First-principles data

## 3C-SiC [F4̄3m], carbon-site gadolinium, defect charge +3, Gd in a relaxed off-site position, scattering by free carriers excluded, 1e20 defects per cm³
r2SCAN + T-matrix and Boltzmann transport results
remark: this method missed its lab check on dopants that give free carriers; the defect's scattering is probably a little low
mean phonon-defect scattering rate from the force-constant change alone (2 THz): 0.54 ns⁻¹
mean phonon-defect scattering rate from the force-constant change alone (3 THz): 5.2 ns⁻¹
mean phonon-defect scattering rate from the force-constant change alone (4 THz): 170 ns⁻¹
mean phonon-defect scattering rate from the force-constant change alone (6 THz): 99 ns⁻¹
mean phonon-defect scattering rate from the force-constant change alone (8 THz): 230 ns⁻¹
mean phonon-defect scattering rate from the force-constant change alone (12 THz): 190 ns⁻¹